Calculated properties

Formula  Space group  Method  Bulk modulus [GPa]
Ba2WInO6  Fm-3m  PBEsol  160
AgAlClBr3  P1  PET-MAD-S 1.6 (machine-learned potential)  8
Mn2FeRh2CoAl2  P-4m2  PBEsol  206
BaRh3Sn2  P6/mmm  HSE06  116